{"formula": "perovskite CaTiO₃ with 1 substitutional Sc_Ti and 1 interstitial H in 8 formula units", "case": "minimum-energy configuration among those sampled, fully optimized, P1 symmetry, a ≤ b ≤ c in pseudocubic notation", "xc": "PBEsol", "remark": "the same calculation in PBEsol on the r2SCAN+rVV10 structure missed its lab check", "optical dielectric constant along the a axis": 5.83, "clamped-ion permittivity along the b axis": 5.57, "ε^∞_cc": 5.60}